AM05 gives orthorhombic SnTaV$_2$ (No. 63) (on the lattice of Ti2TaSn) a mean density of states in a window of roughly ±0.2 eV centred on E$_F$ of 0.991 states/eV per atom.